{"compound": "Ag", "space_group": "Fm-3m", "system": "adsorbed atomic S on the (111) surface, unreconstructed, with the B step (close-packed, with a triangular microfacet), on the vicinal (332) surface with terraces 13.2 Å wide, one S per 8.6 Å of step, with S in the terrace's middle, in an hcp hollow, bonded to 3 Ag of the terrace", "method": "RPBE on rescaled PBEsol geometries", "remark": "not checked against measurements", "E − E(most stable terrace site) [eV]": 0.05}
{"compound": "Cu", "space_group": "Fm-3m", "system": "adsorbed atomic F on the (111) surface, unreconstructed, with the A step (close-packed, with a square microfacet), on the vicinal (557) surface with terraces 12.4 Å wide, one F per 7.6 Å of step, with F in the terrace's middle, in an hcp hollow, bonded to 3 Cu of the terrace", "method": "r2SCAN+rVV10 on rescaled PBEsol geometries", "remark": "not checked against measurements", "E − E(most stable terrace site) [eV]": 0.06}